Simulation summary

Ir2 Ti3 W3 (space group Pmm2), Ta-for-W substitution (site 1 of 2), with 16.7% tantalum by PBEsol → near-Fermi-level density of states (DOS, window half-width ≈ 0.4 eV) 0.707 states/eV per atom
zinc-blende GaBi (110) surface, 13.4 Å thick layer by RPBE (remark: doubtful: it includes the strain energy of another functional's geometry) → surface energy 0.21 J/m2
C1 Ge3 Si2 (space group P3m1) by LDA → near-Fermi-level density of states (DOS, window half-width ≈ 0.4 eV) 0.138 states/eV per atom
Mo1 Nb1 (100) surface (space group P2/m), 9.3 Å thick layer by PBEsol → mean nearest-neighbour distance 2.611 Å, slab thickness between the outermost nuclei 7.988 Å, minimum nearest-neighbour distance 2.461 Å
Cu2 In1 O4 Sc1 (space group P-3m1) by LDA → ΔH_f -2.04 eV per atom
Ga1 In3 S1 Se3 (space group Cm), two-dimensional (2D) nanosheet, 2L by LDA → computed band gap 1.01 eV
N2 Si1 Zn1 (space group P21/c) by PBE → average high-frequency dielectric constant 4.975, isotropically averaged refractive index n(λ → ∞) 2.231; vs experiment: N2 Si1 Zn1 (Pna21): refractive index = 2.205 (film, at 676.4 nm, along c, TE max guided mode, assumed to be n_z)
chalcopyrite LiGaTe2 (110) surface, 9.1 Å thick layer by HSEsol → IP 6.21 eV
Ge1 O8 Si1 Sn2 (space group I-4) by SevenNet-0+D3(BJ) (machine-learned potential) → cell volume per atom 10.3 Å3/atom
Pb4 Pt1 (space group Ccce) by PET-OMAD-S (machine-learned potential) → lowest ω_opt(Γ) (< 0 if imaginary) 27.34 cm-1
Cs2 O1 (11-20) surface (space group R-3m), 8.5 Å thick layer by LDA → conduction band minimum below the vacuum level 1.73 eV; vs experiment: Cs2 O1 (R-3m): electron affinity = 0.6 eV (approximate)
N1 Ta1 (10-10) surface (space group P63/mmc), 5.0 Å thick layer by PBEsol → mean nearest-neighbour distance 2.124 Å, slab thickness between the outermost nuclei 3.772 Å, minimum nearest-neighbour distance 2.108 Å
Se6 Ti1 Zr2, two-dimensional (2D) nanosheet by GFN1-xTB (tight binding) → Γ-point frequency of the computational cell's topmost phonon branch 237.4 cm-1
alpha-NiS (11-20) surface, 6.8 Å thick layer by PBEsol → near-Fermi-level density of states (DOS, window half-width ≈ 0.4 eV) 1.028 states/eV per atom
Cd2 Se1 Te1 (100) surface (space group P4/nmm), 4.2 Å thick layer by WC (remark: doubtful: it includes the strain energy of another functional's geometry) → surface energy 0.42 J/m2
Ga2ScN3 (space group Cm) by PBE → isotropic aggregate V_S 3.733 km/s, Debye temperature from elastic constants 532.6 K
Sn6TeSSe10, sheet by PBEsol+D3(BJ) (remark: doubtful) → conduction band minimum below the vacuum level 5.30 eV
Br2 Ga1 Ni1 S2 (space group Pmm2), two-dimensional (2D) nanosheet, layer number N = 1 by r2SCAN (remark: doubtful) → near-Fermi-level density of states (DOS, window half-width ≈ 0.2 eV) 0.342 states/eV per atom, maximum local spin moment 0.166 μ_B
Hf2 N6 Nb2 Ti1 Zr1 (space group C2) by PET-OMAD-S (machine-learned potential) → ΔH_f -1.70 eV per atom
rock-salt TaC (space group Fm-3m) by PBE → near-Fermi-level density of states (DOS, window half-width ≈ 0.2 eV) 0.311 states/eV per atom, mean Fermi velocity ⟨v_F⟩ 9.653 10⁵ m/s
CoNi2Si6 (space group P-3m1), Fe substituting for Ni, 25% Fe by PBE → near-Fermi-level density of states (DOS, window half-width ≈ 0.4 eV) 0.272 states/eV per atom
NiSi2 (space group Fm-3m), neutral N interstitial, 24-atom cell, Si-rich by PW91 (remark: doubtful: it includes the strain energy of another functional's geometry) → energy of formation 2.01 eV
La5YO9 (space group R3), N substituting for O (site 2 of 5), 1 in 18 by PBEsol → computed widest gap in the density of states around E_F 3.132 eV, computed energy gap between occupied and unoccupied states 0.000 eV
Hf1 S2 Se2 Ta1 (space group Pm) by PBE+D3(BJ) → near-Fermi-level density of states (DOS, window half-width ≈ 0.2 eV) 0.344 states/eV per atom